Calculated properties

Within PBEsol on HSE06 geometries, a pair made of a S dopant on an O site and a Sr dopant on a Hf site (SO–SrHf) in m-hafnium oxide (charge -1, spin 1/2, on the O site with 3 Hf at a mean 2.08 Å, about C1 symmetry, nucleus: Hf with 6 O at 2.02 to 2.21 Å and 1 S at 2.49 Å, 2.49 Å from the atom with the most spin) (remark: this charge is never the stable one; the isotropic part lacks core polarization) is found to have an isotropic ¹⁷⁷Hf hyperfine coupling a of -9.66 MHz and an axial ¹⁷⁷Hf hyperfine coupling b (A∥ = a + 2b) of -0.47 MHz.